Calculated properties

With DFT-LDA, we obtain for AuNbTa (space group #129) a formation energy of -0.1 eV per atom.
With optB88-vdW, we obtain for AgPtW6 (space group #200) a formation energy of 0.3 eV per atom.
Calculations on GaCu2BaS4 (space group #121) with r²SCAN yield a formation energy of -1.0 eV per atom.
With vdW-DF3-opt1, we obtain for Al2Ga3P4As (space group #160) (remark: doubtful: it includes the strain energy of another functional's geometry) a formation energy of -0.5 eV per atom.
With HSE, we obtain for Al3Ru2 (space group #139) a formation energy of -0.9 eV per atom.
With r²SCAN, we obtain for Zr2NiAg (space group Fm-3m) a formation energy of -0.1 eV per atom.
With vdW-DF3-opt1, we obtain for TiTaSi2 (space group Pmc21) (remark: doubtful: it includes the strain energy of another functional's geometry) a formation energy of -0.6 eV per atom.
Calculations on Sn2LiNaBr6 (space group #146) with PET-MAD-S 1.6 (machine-learned potential) yield a formation energy of -1.3 eV per atom.
Calculations on Pb2Ba2As2O (space group #139) with GGA-PBEsol yield a formation energy of -0.9 eV per atom.
Calculations on GaInPAs (space group #156) with rSCAN (remark: doubtful: it includes the strain energy of another functional's geometry) yield a formation energy of -0.4 eV per atom.
With HSE, we obtain for Pt4Ti4GeSi3 (space group #121) (remark: doubtful: it includes the strain energy of another functional's geometry) a formation energy of -1.1 eV per atom.
Calculations on Mg4PtCu (space group I422) with r²SCAN yield a formation energy of -0.4 eV per atom.